| crystal | system | method | remark | result |
|---|---|---|---|---|
| Rh^h-stacked bilayer MoSe2 (AbA AbA) | εxx = εyy = +2%, atomic planes listed from the bottom, A/B/C for anions and a/b/c for cations | rev-vdW-DF2 | not checked against measurements; sensitive to the choice of valence shells | stacking energy relative to AbA BcB 83.32 meV per unit cell; spacing of the atomic planes bounding the van der Waals gap 3.778 Å |
| Rh^h-stacked bilayer WSe2 (AbA AbA) | stacking notation starts at the bottom, capitals mark anions | optB86b-vdW | not checked against measurements; sensitive to the choice of valence shells | stacking energy relative to AbA BcB 71.20 meV per unit cell; spacing of the atomic planes bounding the van der Waals gap 3.800 Å |
| parallel-aligned WS2 bilayer with the top layer shifted halfway from AbA BcB to AbA CaC stacking | εxx = εyy = -2%, atomic planes listed from the bottom, A/B/C for anions and a/b/c for cations | optB86b-vdW | not checked against measurements; sensitive to the choice of valence shells | stacking energy relative to AbA BcB 13.36 meV per unit cell; spacing of the atomic planes bounding the van der Waals gap 3.204 Å |
| parallel bilayer of H-MoTe2 midway between AbA BcB and AbA CaC stacking | εxx = εyy = -4%, atomic planes listed from the bottom, A/B/C for anions and a/b/c for cations | optB86b-vdW | not checked against measurements; sensitive to the choice of valence shells | stacking energy relative to AbA BcB 17.58 meV per unit cell; spacing of the atomic planes bounding the van der Waals gap 3.671 Å |
| bilayer of WSSe (S-W-Se from the bottom) on MoSe2 with its upper layer shifted 7/12 of the cell's long diagonal from AbA AbA stacking | sites lettered from the bottom, anions in capitals, strained to a common lattice, AbA BcB is at 1/3 | r²SCAN+rVV10 | not checked against measurements | stacking energy relative to AbA BcB 12.13 meV per unit cell; spacing of the atomic planes bounding the van der Waals gap 3.243 Å; Δφ (electrostatic potential in vacuum, above minus below) 703.7 mV |
| a parallel bilayer of MoS2 midway between AbA BcB and AbA CaC stacking | at +2% biaxial strain, sites lettered from the bottom, anions in capitals | r²SCAN+rVV10 | not checked against measurements | stacking energy relative to AbA BcB 15.70 meV per unit cell; spacing of the atomic planes bounding the van der Waals gap 3.189 Å |
| bilayer of WSSe (S-W-Se from the bottom) in AbA AbA stacking | stacking notation starts at the bottom, capitals mark anions | rev-vdW-DF2 | not checked against measurements; sensitive to the choice of valence shells | stacking energy relative to AbA BcB 74.10 meV per unit cell; spacing of the atomic planes bounding the van der Waals gap 3.712 Å |
| bilayer of H-WSTe (Te-W-S from the bottom) on WSe2 in AbA AbA stacking | stacking listed bottom to top, anions in uppercase, layers strained to a common in-plane lattice constant | optB86b-vdW | not checked against measurements; sensitive to the choice of valence shells | stacking energy relative to AbA BcB 64.72 meV per unit cell; spacing of the atomic planes bounding the van der Waals gap 3.967 Å |
| bilayer of H-MoSTe (S-Mo-Te from the bottom) on WSe2 with its upper layer shifted 7/12 of the cell's long diagonal from AbA AbA stacking | sites lettered from the bottom, anions in capitals, strained to a common lattice, AbA BcB is at 1/3 | r²SCAN+rVV10 | not checked against measurements | stacking energy relative to AbA BcB 15.61 meV per unit cell; spacing of the atomic planes bounding the van der Waals gap 3.209 Å; Δφ (electrostatic potential in vacuum, above minus below) 1455.4 mV |
| bilayer of WSSe (Se-W-S from the bottom) on MoSSe (Se-Mo-S from the bottom) with its upper layer shifted 7/12 of the cell's long diagonal from AbA AbA stacking | sites lettered from the bottom, anions in capitals, strained to a common lattice, AbA BcB is at 1/3 | r²SCAN+rVV10 | not checked against measurements | stacking energy relative to AbA BcB 2.88 meV per unit cell; spacing of the atomic planes bounding the van der Waals gap 3.236 Å; Δφ (electrostatic potential in vacuum, above minus below) -1313.3 mV |
| AbA CaC stacking configuration of the H-MoSTe-on-MoSe2 bilayer (S-Mo-Te, S facing MoSe2) | stacking listed bottom to top, anions in uppercase, layers strained to a common in-plane lattice constant | optB86b-vdW | not checked against measurements; sensitive to the choice of valence shells | stacking energy relative to AbA BcB 8.79 meV per unit cell; spacing of the atomic planes bounding the van der Waals gap 3.066 Å |
| parallel bilayer of WS2 on MoS2 with its upper layer shifted 1/6 of the cell's long diagonal from AbA AbA stacking | sites lettered from the bottom, anions in capitals, strained to a common lattice, AbA BcB is at 1/3 | r²SCAN+rVV10 | not checked against measurements | stacking energy relative to AbA BcB 41.82 meV per unit cell; spacing of the atomic planes bounding the van der Waals gap 3.466 Å; Δφ (electrostatic potential in vacuum, above minus below) 11.1 mV |
| bilayer of MoSSe (Se-Mo-S from the bottom) on MoSSe (S-Mo-Se from the bottom) midway between AbA BcB and AbA CaC stacking | stacking notation starts at the bottom, capitals mark anions | optB86b-vdW | not checked against measurements; sensitive to the choice of valence shells | stacking energy relative to AbA BcB 14.64 meV per unit cell; spacing of the atomic planes bounding the van der Waals gap 3.337 Å |
| a bilayer of MoSSe (Se-Mo-S from the bottom) on MoSe2 in AbA AbA stacking | sites lettered from the bottom, anions in capitals, strained to a common lattice | rev-vdW-DF2 | not checked against measurements; sensitive to the choice of valence shells | stacking energy relative to AbA BcB 71.40 meV per unit cell; spacing of the atomic planes bounding the van der Waals gap 3.794 Å |